Within HSE06+D3, rhombohedral CsGeBr3 [R3m] is found to have a magnetic moment of 0.00 μB per atom.
Within DFT-r2SCAN, tetragonal yttrium aluminum silicide (YAlSi) [I41md, tetragonal] is found to have a magnetic moment of 0.00 μB per atom.
BaPtTeO6 [P312] was studied in DFT-r2SCAN, where its magnetic moment equals 0.00 μB per atom.
Within HSEsol, orthorhombic NaGaSiS4 [I222, orthorhombic] is found to have a magnetic moment of 0.00 μB per atom.
tetragonal cesium sodium silver chloride (Cs2NaAgCl6) [I4/mmm, tetragonal] was studied in HSEsol, where its magnetic moment equals 0.00 μB per atom.
triclinic strontium manganese oxide (Sr4MnO5) [P-1, triclinic] was studied in r²SCAN+U, where its magnetic moment equals 0.00 μB per atom.
trigonal sodium fluoroberyllate [P-3m1, trigonal] was studied in DFT-PBE, where its magnetic moment equals 0.00 μB per atom.
Within DFT-r2SCAN, cubic Fe-Os compound FeOs [Pm-3m, cubic] is found to have a magnetic moment of 0.00 μB per atom.
Within r²SCAN+rVV10, tetragonal copper zinc gallium selenide (CuZn2GaSe4) [I-4, tetragonal] is found to have a magnetic moment of 0.00 μB per atom.
rhombohedral La2Al3I12Br3 [R3, rhombohedral] was studied in DFT-r2SCAN, where its magnetic moment equals 0.00 μB per atom.
trigonal nickel chromium fluoride (NiCrF6) [P-31c, trigonal] was studied in r²SCAN+U, where its magnetic moment equals 0.00 μB per atom.
Within r²SCAN+U, monoclinic rubidium chromium fluoride (RbCr2F6) [C2/c, monoclinic] (remark: the magnetic order is undecided) is found to have a magnetic moment of 0.00 μB per atom.
trigonal lead magnesium fluoride (Pb2MgF6) [P-3, trigonal] was studied in DFT-r2SCAN, where its magnetic moment equals 0.00 μB per atom.
tetragonal cobalt chromium nitride (CoCrN2) [I-42d, tetragonal] was studied in r²SCANh, where its magnetic moment equals 0.25 μB per atom.
tetragonal copper cadmium selenide (Cu2Cd3Se4) [P-4m2, tetragonal] was studied in r²SCAN+rVV10, where its magnetic moment equals 0.00 μB per atom.
Within r²SCAN+U, orthorhombic calcium iron oxide (Ca5Fe3O8) [F222, orthorhombic] (remark: the magnetic order is undecided) is found to have a magnetic moment of 0.25 μB per atom.